DFT results

Q: What does WC give for Ta substituting for Mo in scheelite-type SrMoO4 [I41/a] (1 in 4)?
A: The net spin moment of the cell is 1 μB and the largest spin moment on one atom is 0.171 μB.

Q: What does hybrid DFT (HSE06) give for a neutral O interstitial in RaCoTeO6 [P312] (27-atom cell)?
A: The net spin moment of the cell is 5 μB and the largest spin moment on one atom is 1.318 μB.

Q: What does hybrid DFT (HSE06) give for a nitrogen atom occupying a carbon lattice site in Cr₄GeC₂As [P6̄m2, No. 187] (1 out of 8) (remark: doubtful)?
A: The net spin moment of the cell is 45.02 μB.

Task: estimate the r2SCAN+rVV10 result for a niobium atom occupying a magnesium lattice site (4-fold site) in dimagnesium silicate [Cmc2₁, No. 36] (1 out of 12).
Answer: net spin moment of the cell 1 μB and largest spin moment on one atom 0.602 μB

Task: estimate the vdW-DF-cx result for a vanadium atom occupying a hafnium lattice site in tetragonal hafnium(IV) oxide (25% V substitution).
Answer: net spin moment of the cell 1 μB and largest spin moment on one atom 0.912 μB

Task: estimate the r2SCAN+D3(BJ) result for a hafnium atom occupying a tantalum lattice site in Li₂TaBiO₆ [R3, No. 146] (1 out of 7).
Answer: net spin moment of the cell 1 μB and largest spin moment on one atom 0.055 μB

Q: What does rev-vdW-DF2 give for a neutral bromine monovacancy (4-fold site) in ordered K₀.₅Li₀.₅Br [Cmcm, No. 63] (32 atoms per supercell)?
A: The net spin moment of the cell is 1.001 μB and the largest spin moment on one atom is 0.032 μB.

Task: estimate the r2SCAN+rVV10 result for an aluminum atom occupying a cobalt lattice site in CdCo₂F₆ [P3̄1m, No. 162] (1 out of 6).
Answer: net spin moment of the cell 14.07 μB and largest spin moment on one atom 2.606 μB